{"formula": "MoOI adsorbed on Mo(111)", "xc": "detailed balance with unit sticking on RPBE//rev-vdW-DF2", "remark": "the same calculation in rev-vdW-DF2 missed its lab check on binding energies", "log10(k_des/s⁻¹) at 200 °C": -43.3, "log10(k_des/s⁻¹) at 300 °C": -32.6, "log10(k_des/s⁻¹) at 400 °C": -25.0}
{"formula": "BHF2 adsorbed on the Ru(0001) surface", "xc": "detailed balance with unit sticking on r2SCAN+rVV10//rev-vdW-DF2", "remark": "the same calculation in rev-vdW-DF2 missed its lab check on binding energies", "log10(k_des/s⁻¹) at 200 °C": 2.2, "log10(k_des/s⁻¹) at 300 °C": 4.6, "log10(k_des/s⁻¹) at 400 °C": 6.2}
{"formula": "Si3H8 adsorbed on Si-terminated tetragonal MoSi2(112)", "xc": "detailed balance with unit sticking on optB88-vdW//rev-vdW-DF2", "remark": "the same calculation in rev-vdW-DF2 missed its lab check on binding energies", "log10(k_des/s⁻¹) at 200 °C": 10.1, "log10(k_des/s⁻¹) at 300 °C": 11.2, "log10(k_des/s⁻¹) at 400 °C": 11.8}
{"formula": "CH3OH adsorbed on the Rh(111) surface", "xc": "detailed balance with unit sticking on rev-vdW-DF2", "remark": "this method missed its lab check on binding energies", "log10(k_des/s⁻¹) at 200 °C": 9.7, "log10(k_des/s⁻¹) at 300 °C": 10.7, "log10(k_des/s⁻¹) at 400 °C": 11.4}